We ran r²SCAN on barium gadolinium tantalum oxide (Ba2GdTaO6) (space group No. 225) and found that its m*_DOS (electrons) is 1.5 m_e, its Nc at 300 K is 4.5e+19 cm^-3, its energy separation to the next conduction band of the same spin is 0.00 eV, its E_CBM(opposite spin) − E_CBM is 0.23 eV, its hole effective mass mp* is 1.1 m_e and its density-of-states mass md* for holes is 2.9 m_e. When Li2 O6 Pt1 Te1 (space group No. 34) is calculated with r²SCAN, the m*_DOS (electrons) is 3.8 m_e, the Nc at 300 K is 1.8e+20 cm^-3, the E_CB2 − E_CB1 is 0.18 eV, the hole effective mass mp* is 3.3 m_e, the density-of-states mass md* for holes is 4.0 m_e and the NV (300 K) is 2e+20 cm^-3. When intermetallic Zr2FePtBi2 (space group No. 122) is calculated with r²SCAN, the m*_DOS (electrons) is 0.36 m_e, the Nc at 300 K is 5.4e+18 cm^-3, the E_CB2 − E_CB1 is 0.09 eV, the hole effective mass mp* is 1.7 m_e, the density-of-states mass md* for holes is 4.8 m_e and the NV (300 K) is 2.7e+20 cm^-3. We ran r2SCAN+rVV10 on AgBi2InSe5 (space group Cmc21) and found that its m*_DOS (electrons) is 1.1 m_e, its Nc at 300 K is 3e+19 cm^-3, its E_CB2 − E_CB1 is 0.02 eV, its hole effective mass mp* is 0.82 m_e, its density-of-states mass md* for holes is 1.3 m_e and its NV (300 K) is 3.6e+19 cm^-3. When Cl8 Cs1 H2 Mo1 (space group No. 2) is calculated with r2SCAN+U+rVV10, the m*_DOS (electrons) is 6.2 m_e, the Nc at 300 K is 3.9e+20 cm^-3, the energy separation to the next conduction band of the same spin is 0.04 eV, the hole effective mass mp* is 10 m_e, the density-of-states mass md* for holes is 7.8 m_e and the NV (300 K) is 5.5e+20 cm^-3. We ran r2SCAN+U on nickel cobalt tin fluoride (NiCoSnF6) (space group No. 149) and found that its m*_DOS (electrons) is 37 m_e, its Nc at 300 K is 5.6e+21 cm^-3, its energy separation to the next conduction band of the same spin is 0.19 eV, its hole effective mass mp* is 1.6 m_e, its density-of-states mass md* for holes is 2.4 m_e and its NV (300 K) is 9.3e+19 cm^-3. When Li8AmO6 (space group R-3) is calculated with r²SCAN, the m*_DOS (electrons) is 22 m_e, the Nc at 300 K is 2.6e+21 cm^-3, the energy separation to the next conduction band of the same spin is 0.00 eV, the E_CBM(opposite spin) − E_CBM is 1.81 eV, the hole effective mass mp* is 3.2 m_e and the density-of-states mass md* for holes is 3.5 m_e. When Np1 O6 Rb1 Sb1 (space group No. 74) is calculated with r²SCAN, the m*_DOS (electrons) is 1.0 m_e, the Nc at 300 K is 2.5e+19 cm^-3, the energy separation to the next conduction band of the same spin is 0.25 eV, the density-of-states mass md* for holes is 40 m_e, the NV (300 K) is 6.3e+21 cm^-3 and the separation of the two highest valence bands in the VBM spin channel is 0.20 eV. When C3 Cs2 O9 Sr2 (space group No. 199) is calculated with r²SCAN, the m*_DOS (electrons) is 2.7 m_e, the Nc at 300 K is 1.1e+20 cm^-3, the E_CB2 − E_CB1 is 0.00 eV, the hole effective mass mp* is 10 m_e, the density-of-states mass md* for holes is 12 m_e and the NV (300 K) is 1e+21 cm^-3. When calcium scandium vanadium oxide (CaSc2VO6) (space group No. 1) is calculated with r2SCAN+U, the m*_DOS (electrons) is 10 m_e, the Nc at 300 K is 8.5e+20 cm^-3, the energy separation to the next conduction band of the same spin is 0.01 eV, the E_CBM(opposite spin) − E_CBM is 0.69 eV, the hole effective mass mp* is 12 m_e and the density-of-states mass md* for holes is 6.9 m_e. We ran r2SCAN+rVV10 on Cs2CaMgSb2 (space group P-4m2) and found that its m*_DOS (electrons) is 0.27 m_e, its Nc at 300 K is 3.4e+18 cm^-3, its E_CB2 − E_CB1 is 0.52 eV, its hole effective mass mp* is 1.6 m_e, its density-of-states mass md* for holes is 3.4 m_e and its NV (300 K) is 1.6e+20 cm^-3. We ran r2SCAN+rVV10 on Ba2 S2 Se2 Sn1 (space group No. 11) and found that its m*_DOS (electrons) is 0.49 m_e, its Nc at 300 K is 8.7e+18 cm^-3, its E_CB2 − E_CB1 is 0.48 eV, its hole effective mass mp* is 0.71 m_e, its density-of-states mass md* for holes is 1.1 m_e and its NV (300 K) is 2.7e+19 cm^-3.